Computed values

DFT (PBEsol) gives BaNPTi in P4/nmm a theoretical band gap of 0.0 eV.
HSEsol predicts that the (001) face of AuCaZn₂ in Cmcm (d_slab = 10.2 Å) has a theoretical band gap of 0.0 eV.
hybrid DFT (HSE06) predicts that the (110) face of Rh₈W in I4/mmm (d_slab = 11.4 Å) has a theoretical band gap of 0.0 eV.
DFT (r2SCAN) gives the (100) face of Cd₄MgO₅ in I4̄ (d_slab = 7.8 Å) a theoretical band gap of 0.5 eV.
HSEsol gives the (110) surface of MgZrIrAl in F-43m (6.8 Å film) a theoretical band gap of 0.0 eV.
DFT (PBEsol) predicts that Co₄Hf₅Sc₄Zr in P1 has a theoretical band gap of 0.0 eV.
MS2 predicts that OSb₂Sr₄ in I4mm has a theoretical band gap of 1.2 eV.
hybrid DFT (HSE06) predicts that CaZrIr2Al in I-4m2 has a theoretical band gap of 0.0 eV.
AM05 gives the (100) face of orthorhombic bismuth trifluoride (d_slab = 9.8 Å) a theoretical band gap of 4.6 eV.
HSEsol gives FeGa₄Rh₅ in P4/mmm a theoretical band gap of 0.0 eV.
hybrid DFT (HSE06) predicts that the (100) face of InNSr in P4/nmm (d_slab = 5.8 Å) has a theoretical band gap of 0.4 eV.
HISS predicts that the (110) face of BeN₂OSr₃ in P4/mmm (d_slab = 7.9 Å) has a theoretical band gap of 2.1 eV.
hybrid DFT (HSE06) predicts that Ni₃Se₄Sn in Amm2 has a theoretical band gap of 0.0 eV.
hybrid DFT (HSE06) predicts that the (112̄0) face of LaPdSi in P6₃/mmc (d_slab = 4.2 Å) has a theoretical band gap of 0.0 eV.
DFT (PBEsol) gives the (001) face of AuNiY in P2₁/c (d_slab = 6.8 Å) a theoretical band gap of 0.0 eV.
HISS predicts that Hf2WAl3 in R-3m has a theoretical band gap of 0.0 eV.
revTPSS gives Co₃GeNi₃Si₅ in Pmm2 a theoretical band gap of 0.0 eV.
HISS predicts that CoRh₂Se₆ in C2/m has a theoretical band gap of 0.0 eV.
hybrid DFT (HSE06) predicts that the (010) face of Cu₂GaY₂ in C2/c (d_slab = 10.8 Å) has a theoretical band gap of 0.0 eV.
r²SCAN+D4 gives a 2D sheet of H₂S₂Sr in P3̄m1 (number of layers: 1) a theoretical band gap of 4.6 eV.
LDA+SOC predicts that CaGa₄Pt₆Sr in P6/mmm has a theoretical band gap of 0.0 eV.
DFT (r2SCAN) predicts that Cu₂La₃Zn in P4/mmm has a theoretical band gap of 0.0 eV.
HISS gives the (001) surface of Y2GaTe in Cmcm (6.2 Å film) a theoretical band gap of 0.0 eV.
vdW-DF2 gives the (11-20) surface of ZnPbF6 in R-3 (13.1 Å film) a theoretical band gap of 2.0 eV.
HSE12s predicts that BRu₆Sc₂ in Fm3̄m has a theoretical band gap of 0.0 eV.
WC gives the (100) face of Ca₂Pd₂Sr in P4/mbm (d_slab = 11.8 Å) a theoretical band gap of 0.0 eV.
DFT (PBEsol) gives the (112̄0) face of CsIO₆Ti in P312 (d_slab = 10.4 Å) a theoretical band gap of 2.0 eV.
DFT (PBEsol) predicts that a (001) film of Y6Ru5Ag (about 7 Å thick ({110} on the underlying cubic axes), with Fe for the outermost Ru) has a theoretical band gap of 0.0 eV.
HSE03 predicts that AuNiSn₂ in Pmmn has a theoretical band gap of 0.0 eV.
DFT (PBEsol) predicts that the (100) face of AgAlHg₂Se₄ in I4̄2m (d_slab = 12.0 Å) has a theoretical band gap of 1.0 eV.
HISS+SOC gives the (100) face of AlGa₃N₆Sc₂ in C2/m (d_slab = 13.6 Å) a theoretical band gap of 2.6 eV.
hybrid DFT (HSE06) gives the (101̄0) face of Pd₆Sb₃Y₂ in P6̄2m (d_slab = 6.6 Å) a theoretical band gap of 0.0 eV.